Calculated properties

Task: estimate the r²SCAN result for C on B's site next to S on N's site in BN (space group F-43m) (in its lowest form at each charge) (remark: not checked against measurements).
Answer: relaxation volume (charge +1, Fermi level at the valence band top) 9.6 Å³, relaxation volume (charge +1, Fermi level at the conduction band bottom) 10.2 Å³, slope of the formation energy with tensile biaxial strain in the (001) plane (charge +1, Fermi level at the valence band top) -371 meV/%, slope of the formation energy with tensile strain under uniaxial stress along [110] (charge +1, Fermi level at the valence band top, minimum over orientations) -227 meV/% and slope of the formation energy with tensile strain under uniaxial stress along [110] (charge +1, Fermi level at the valence band top, maximum over orientations) -146 meV/%

Q: What does DD-r2SCAN give for gallium substituting for hafnium next to tungsten substituting for hafnium in ordered Hf0.5Zr0.5O2 (space group Pc) (an ordered alloy, in its lowest form at each charge) (remark: not checked against measurements)?
A: The relaxation volume (charge -1, Fermi level at the valence band top) is -3.1 Å³ and the relaxation volume (charge -1, Fermi level at the conduction band bottom) is -5.3 Å³.

Q: What does r²SCAN give for Ar trapped at a vacancy in iridium (Ir) (space group Fm-3m) (Ar next to 12 Ir) (remark: rough, from a coarse k-mesh)?
A: The relaxation volume is 6.9 Å³.

Q: What does HSE06 give for Au on Si's site next to interstitial vanadium (V, which isn't a vacancy) in diamond cubic Si (space group Fd-3m) (in its lowest form at each charge)?
A: The relaxation volume (charge -1, Fermi level at the valence band top) is 9.4 Å³, the relaxation volume (charge -1, Fermi level at the conduction band bottom) is 12.2 Å³, the slope of the formation energy with tensile biaxial strain in the (001) plane (charge -1, Fermi level at the valence band top) is -72 meV/%, the slope of the formation energy with tensile strain under uniaxial stress along [110] (charge -1, Fermi level at the valence band top, minimum over orientations) is -58 meV/% and the slope of the formation energy with tensile strain under uniaxial stress along [110] (charge -1, Fermi level at the valence band top, maximum over orientations) is -9 meV/%.

Task: estimate the HSE06 result for lanthanum substituting for hafnium next to tantalum substituting for hafnium in monoclinic hafnium dioxide (in its lowest form at each charge) (remark: not checked against measurements).
Answer: relaxation volume (charge +1, Fermi level at the valence band top) 11.1 Å³ and relaxation volume (charge +1, Fermi level at the conduction band bottom) 11.2 Å³

Task: estimate the r²SCAN result for molybdenum substituting for indium next to zinc substituting for indium in c-indium sesquioxide (in its lowest form at each charge) (remark: not checked against measurements).
Answer: relaxation volume (charge +1, Fermi level at the valence band top) -6.2 Å³ and relaxation volume (charge +1, Fermi level at the conduction band bottom) -0.8 Å³

Task: estimate the RPBE result for Br trapped at a vacancy in cobalt (Co) (space group Fm-3m) (ferromagnetic, Br next to 12 Co) (remark: rough, from a coarse k-mesh).
Answer: relaxation volume 8.4 Å³

Q: What does r²SCAN give for silver substituting for silicon in 3C-silicon carbide (in its lowest form at each charge) (remark: not checked against measurements)?
A: The relaxation volume (charge +1, Fermi level at the valence band top) is 8.1 Å³, the relaxation volume (charge +1, Fermi level at the conduction band bottom) is 7.6 Å³, the slope of the formation energy with tensile biaxial strain in the (001) plane (charge +1, Fermi level at the valence band top) is -155 meV/%, the slope of the formation energy with tensile strain under uniaxial stress along [110] (charge +1, Fermi level at the valence band top, minimum over orientations) is -105 meV/% and the slope of the formation energy with tensile strain under uniaxial stress along [110] (charge +1, Fermi level at the valence band top, maximum over orientations) is -59 meV/%.